DFT results

wz-ZnO with a cation-site Ca concentration of 25%, σ = 0, monodomain, single SQS configuration, Zn36Ca12O48 by GGA-PBEsol (remark: the same calculation in r2SCAN+rVV10 missed its lab check) → piezoelectric constant d33 33.1 pm/V, piezoelectric constant d31 -13.9 pm/V, piezoelectric constant d15 -12.7 pm/V, piezoelectric constant d33,f of a clamped film (along c) 12.85 pm/V
wz-AlN with a cation-site Er concentration of 16.7%, σ = 0, monodomain, single SQS configuration, Al40Er8N48 by HSE (remark: the same calculation in r2SCAN+rVV10 missed its lab check) → piezoelectric constant d33 9.6 pm/V, piezoelectric constant d31 -4.1 pm/V, piezoelectric constant d15 -3.5 pm/V, piezoelectric constant d33,f of a clamped film (along c) 6.27 pm/V